Computed values

Task: estimate the PBEsol result for CdSn<sub>5</sub>Te<sub>6</sub> (space group No. 12).
Answer: average volume per atom 30.4 Å³ per atom

Q: What does PBEsol+DMFT give for Cu3Au-type PtNi<sub>3</sub>(111) (8.3 Å slab)?
A: The largest paramagnetic-state d-shell local moment at long times is 0.607 μB, the maximum equal-time d-shell moment is 1.065 μB and the ratio of the quasiparticle effective mass to the band mass is 2.662.

Q: What does rev-vdW-DF2 give for a neutral Nb vacancy (V<sub>Nb</sub>) (site 7 of 7) in Nb<sub>13</sub>W<sub>3</sub> (space group No. 38) (supercell size: 32 atoms)?
A: The DOS within ~0.4 eV of E<sub>F</sub> is 1.127 states/eV per atom.

Task: estimate the PET-OMAD-S (machine-learned potential) result for the (110) surface of BeCu (space group Pm-3m) (15.1 Å film).
Answer: surface energy σ 1.86 J/m²